First-principles data

When MoF5* → MoF4* + F* on the Mo/N-terminated β-Mo2N(001) surface is calculated with rev-vdW-DF2 (remark: it probably has a faster way to split), the Mo-F distance in the transition state (breaking bond) is 3.03 Å, the magnitude of the transition state's imaginary frequency (rigid slab) is 102 cm-1, the net Bader charge on the adsorbate in the transition state is -1.67 e and the zero-point correction to the forward barrier is -0.03 eV.
When the reaction MoF* + H* → Mo* + HF* on Mo(110) is calculated with rev-vdW-DF2 (remark: the saddle is only one stage's, and another may be higher; DFT didn't follow the whole path), the Mo-F distance in the transition state (breaking bond) is 3.46 Å, the F-H distance in the transition state (forming bond) is 0.97 Å, the magnitude of the transition state's imaginary frequency (rigid slab) is 68 cm-1, the net Bader charge on the adsorbate in the transition state is -0.21 e and the zero-point correction to the forward barrier is 0.04 eV.